DFT results

Task: estimate the HSE06 hybrid DFT result for Cu4AgGd (F-43m, no. 216).
Answer: mean density of states in a window of roughly ±0.4 eV centred on E_F 0.387 states/eV per atom, spin polarization ratio near the Fermi energy -14.58 % and maximum spin magnetic moment on a single atom 7.159 μB

Q: What does OFR2 give for AuMgBaGe2 (F222, no. 22)?
A: The mean density of states in a window of roughly ±0.4 eV centred on E_F is 0.274 states/eV per atom.

Q: What does r2SCAN-L give for AuTi6As2 (P31m, no. 157)?
A: The mean density of states in a window of roughly ±0.4 eV centred on E_F is 0.783 states/eV per atom.

Task: estimate the AM05 result for V3NbN5 (Cm, no. 8).
Answer: mean density of states in a window of roughly ±0.4 eV centred on E_F 0.449 states/eV per atom

Task: estimate the DFT-LDA result for PbAl7Cu4Ca (P1, no. 1) (distant dopant pair) (remark: doubtful: the cells may differ in a second way, such as a distortion that only some of them made, so their differences needn't come from the stated change).
Answer: mean density of states in a window of roughly ±0.4 eV centred on E_F 0.290 states/eV per atom

Task: estimate the HSE03 result for In3Au12Sb (Fmm2, no. 42).
Answer: mean density of states in a window of roughly ±0.4 eV centred on E_F 0.256 states/eV per atom

Q: What does r2SCAN+rVV10+SOC give for Ni3PdLaB (P6/mmm, no. 191)?
A: The mean density of states in a window of roughly ±0.4 eV centred on E_F is 0.442 states/eV per atom.

Q: What does HSE06 hybrid DFT give for a substitutional Sb impurity at the Ge site in CaGe2P2 (R-3m, no. 166) (1 out of 14)?
A: The mean density of states in a window of roughly ±0.4 eV centred on E_F is 0.154 states/eV per atom.

Task: estimate the DFT (PBEsol) result for a substitutional Pb impurity at the As site (site 2 of 3) in Cu3PtSr2As4 (P-4m2, no. 115) (6.25% Pb doping).
Answer: mean density of states in a window of roughly ±0.4 eV centred on E_F 0.367 states/eV per atom

Task: estimate the DFT (PBEsol) result for Si2CSn (P2/m, no. 10).
Answer: mean density of states in a window of roughly ±0.4 eV centred on E_F 0.098 states/eV per atom

Q: What does HISS give for a neutral Ti vacancy (site 2 of 2) in MoNbTi6C4 (R3m, no. 160) (periodic cell with 24 atoms)?
A: The mean density of states in a window of roughly ±0.4 eV centred on E_F is 0.427 states/eV per atom.

Q: What does r2SCAN meta-GGA give for PdLaLi (P-62m, no. 189)?
A: The mean density of states in a window of roughly ±0.4 eV centred on E_F is 0.528 states/eV per atom.

Q: What does HSE06 hybrid DFT give for a substitutional Al impurity at the Si site in Ir2Si (Pnma, no. 62) (1 out of 8)?
A: The mean density of states in a window of roughly ±0.4 eV centred on E_F is 0.282 states/eV per atom.

Task: estimate the r2SCAN meta-GGA result for La2CaSbN (P4/mmm, no. 123).
Answer: mean density of states in a window of roughly ±0.4 eV centred on E_F 0.641 states/eV per atom

Task: estimate the DFT (PBEsol) result for a neutral H interstitial defect in Pt3Fe (P63/mmc, no. 194) (periodic cell with 24 atoms).
Answer: mean density of states in a window of roughly ±0.4 eV centred on E_F 0.992 states/eV per atom, spin polarization ratio near the Fermi energy -26.69 %, total spin magnetic moment of the cell 25.75 μB and maximum spin magnetic moment on a single atom 3.197 μB

Task: estimate the HSE06 hybrid DFT result for Ir5WTi6 (Cmmm, no. 65).
Answer: mean density of states in a window of roughly ±0.4 eV centred on E_F 0.616 states/eV per atom